First-principles data

GGA-PBEsol predicts that Zr2MnRh (Cmmm, #65) has an electronic DOS in a window of about ±0.4 eV centered on the Fermi energy of 0.604 states/eV per atom and an energy measured from that of the P4/mmm ordering with an unlike-pair fraction of 33% of 24.91 meV per atom.